β-Si3N4(0001) with NH2 and NH coverages of 6.0 and 6.0 nm⁻², band of the symmetric N-H stretch of weakly hydrogen-bonded NH2 bonded to Si (one mode per cell) at the reacting site after the step N-H* + SiMe2(NMe2)2 → N-SiMe(NMe2)2* + CH4, 1.5 nm² per periodic cell; r2SCAN+rVV10 (remark: such values missed their lab check in r2SCAN+rVV10; the product may have lower forms; rough for a hydrogen-bonded group); Morse-corrected vibrational frequency 3305 cm-1
Q³ α-cristobalite SiO2(101) surface (4.9 SiOH nm⁻²), band of the O-H stretch of hydrogen-bonded OH bonded to Si (2 modes per cell) at the reacting site before the step Hf-O-H* + ZrCl4 → Hf-O-ZrCl3* + HCl (earlier: HfCl4 binds at O-H and loses Cl as HCl, then H2O replaces the grafted group's Cl with OH, releasing HCl (three times)), 1.6 nm² per periodic cell; r2SCAN+rVV10 (remark: such values missed their lab check in r2SCAN+rVV10; rough for a hydrogen-bonded group); Morse-corrected vibrational frequency 3072 cm-1